DFT results

- Hf3S5Se, atomically thin sheet, +1.5% in-plane biaxial strain: HSE ionization energy 6.83 eV
- Ga2Al3As3Sb2 (R3m), +3% biaxial strain in the (11-20) plane: rev-vdW-DF2 calculated energy gap 0.00 eV